First-principles data

| Compound | Space group | experimental value | Functional | Shear modulus μ [GPa] | Young modulus [GPa] |
|---|---|---|---|---|---|
| tetragonal RhHg2 | #123 | - | r²SCAN+rVV10 | 46 | 123 |
| orthorhombic Ti2Ir2Au2Al | #38 | - | r²SCAN | 69 | 185 |
| monoclinic NbCl5 | #12 | - | r²SCAN+rVV10 | 8 | 20 |
| ilmenite CdTiO3 | - | CdTiO3 (perovskite, Pnma): shear modulus = 98 GPa (isotropic aggregate) | r²SCAN | 57 | 153 |